DFT results

CdZn2Te3(100) surface (Cmc21, orthorhombic), 13.1 Å thick film by HSEsol → theoretical band gap 2.4 eV
MgTaPt2(110) surface (P4/mmm, tetragonal), 12.1 Å thick film by HISS+SOC → theoretical band gap 0.0 eV
LaPbSbO6(11-20) surface (P312, trigonal), 10.9 Å thick film by HISS → theoretical band gap 3.9 eV
Au5Cu6Zn (Immm), (001) surface, 17.7 Å film by DFT (PBEsol) → theoretical band gap 0.0 eV
Ti2N2O(010) surface (Cmc21, orthorhombic), 6.0 Å thick film by hybrid DFT (HSE06) → theoretical band gap 3.4 eV
La2AsSe(001) surface (I41/amd, tetragonal), 6.1 Å thick film by hybrid DFT (HSE06) → theoretical band gap 0.0 eV
Mg4In3 (P63/m), (0001) surface, 10.6 Å film by hybrid DFT (HSE06) → theoretical band gap 0.0 eV
Ti5Te4(110) surface (I4/m, tetragonal), 14.3 Å thick film by HISS → theoretical band gap 0.0 eV